{"formula": "Zr3C2Sn MAX phase", "case": "substitutional Hf impurity at the Zr site (3-fold site), 1 in 18", "xc": "DFT-HSE06", "substitution energy [eV]": 0.10}
{"formula": "ZrCoSi", "sg": "#62", "case": "substitutional Ga impurity at the Si site, 1 in 8", "xc": "DFT (LDA)", "remark": "doubtful: it includes the strain energy of another functional's geometry", "substitution energy [eV]": 1.09}
{"formula": "MgZrAuAg", "sg": "#216", "case": "substitutional Ta impurity at the Zr site, 1 in 8", "xc": "r2SCAN+SOC", "substitution energy [eV]": 1.75}
{"formula": "YNi3AuB", "sg": "#162", "case": "substitutional C impurity at the B site, 1 in 6", "xc": "DFT-PBEsol", "substitution energy [eV]": 1.08}
{"formula": "Sc2PdCuAl4", "sg": "Amm2", "case": "Ti substituting for Sc (next to 10 Al and 3 Cu), 1 in 8", "xc": "PET-OMat-S (machine-learned potential)", "substitution energy [eV]": 0.70}
{"formula": "orthorhombic platinum silicide", "sg": "#62", "case": "substitutional Mg impurity at the Si site, 1 in 16", "xc": "MACE-MPA-0 (machine-learned potential)", "substitution energy [eV]": -0.41}
{"formula": "Ag2AlTeSe4", "sg": "#1", "case": "substitutional Ge impurity at the Al site, 1 in 4", "xc": "DFT-r2SCAN", "substitution energy [eV]": 1.24}
{"formula": "LaFeCN", "sg": "P4/nmm", "case": "Mn substituting for Fe, 1 in 8", "xc": "r2SCAN-L", "remark": "doubtful: it includes the strain energy of another functional's geometry", "substitution energy [eV]": -0.45}
{"formula": "Cd7ZnS8", "sg": "#38", "case": "substitutional In impurity at the Cd site (site 2 of 5), 1 in 14", "xc": "DFT-PBEsol", "substitution energy [eV]": 0.80}
{"formula": "Na2Ba2UO2S4", "sg": "#2", "case": "substitutional Cl impurity at the O site, 1 in 6", "xc": "PBEsol+D4", "substitution energy [eV]": 2.50}
{"formula": "GaAl2BAs4", "sg": "#160", "case": "substitutional Sn impurity at the Ga site, 1 in 4", "xc": "DFT-r2SCAN", "remark": "doubtful", "substitution energy [eV]": 1.88}
{"formula": "Nb2C", "sg": "P-3m1", "case": "Cd substituting for Nb, 1 in 18", "xc": "DFT-PBEsol", "substitution energy [eV]": 2.82}
{"formula": "Y5Sb3", "sg": "#193", "case": "substitutional La impurity at the Y site (15-fold site), 1 in 20", "xc": "r2SCAN+rVV10", "substitution energy [eV]": 0.06}
{"formula": "indium(III) telluride", "sg": "#1", "case": "substitutional Sn impurity at the In site (4-fold site), 1 in 14", "xc": "DFT (LDA)", "remark": "doubtful: it includes the strain energy of another functional's geometry", "substitution energy [eV]": 0.21}
{"formula": "Au3NbTe4", "sg": "P-43m", "case": "Bi substituting for Te, 1 in 16", "xc": "DFT (LDA)", "remark": "doubtful: it includes the strain energy of another functional's geometry", "substitution energy [eV]": 1.08}
{"formula": "zirconium silicate", "sg": "#141", "case": "substitutional Li impurity at the Si site, 1 in 6", "xc": "DFT-HSE06", "remark": "doubtful: it includes the strain energy of another functional's geometry", "substitution energy [eV]": 11.48}